Computed values

r2SCAN meta-GGA run on amorphous In-Zn-O with In:Zn = 2:1, O atom (bonded to 3 In and 1 Zn at 1.98 to 2.12 Å), undefected host, quenched structure no. 1 (remark: such values missed their lab check; a learned potential made the glass) finished: electric quadrupole coupling constant C_Q of the O-17 nucleus = -1.54 MHz, quadrupolar asymmetry = 0.07